Calculated properties

## amorphous In-Zn oxide (In:Zn = 1:3), O atom (bonded to 3 Zn; to 4 Zn without the defect; 3.32 Å from the defect) at an O vacancy (charge 0; the missing O was bonded to 2 In and 2 Zn; nearest metals In at 1.7 Å, Zn at 2.3 Å, In at 2.5 Å, Zn at 2.6 Å and Zn at 3.1 Å)
r²SCAN results
remark: such values missed their lab check; a learned potential made the glass; it may ionize in a larger cell; includes a lasting rearrangement of the glass
¹⁷O quadrupolar coupling constant C_Q: 4.27 MHz
electric field gradient asymmetry parameter: 0.35